{"formula": "MoCl4 on C2H5-precovered Mo(110) (3.6 C2H5/nm²)", "case": "A = 1.12 nm²", "xc": "RPBE//rev-vdW-DF2", "remark": "the same calculation in rev-vdW-DF2 missed its lab check on clean surfaces; it may split as it lands", "ΔE_ads (negative for stable adsorption) [eV]": -1.75}
{"formula": "RuCp2 adsorbed on hydroxylated tetragonal SrTiO3(001), SrO-ended, with 3.3 OH that bridge two Sr and 3.3 lattice OH per nm²", "case": "non-dissociative adsorption, θ = 0.83 nm⁻²", "xc": "ωB97M-V//r²SCAN+rVV10", "remark": "not checked against measurements; the real surface's reconstruction is left out; the surface is metastable, as it has a lower form", "binding energy to the surface (negative if bound) [eV]": -0.86}